DFT results

Compound; Space group; Theory; Remark; Result
Ag3Au3Sn4Sb4; P-1, no. 2; PBEsol; doubtful: a label or description may not fit the structure that was computed; energy of mixing from Au3Sn2Sb2 and Ag3Sn2Sb2 in the C2/m structure 0.339 meV/atom
Mg2Au9Ag; P4/mmm, no. 123; vdW-DF-C09; -; density of states within about 0.4 eV of the Fermi level 0.282 states/eV per atom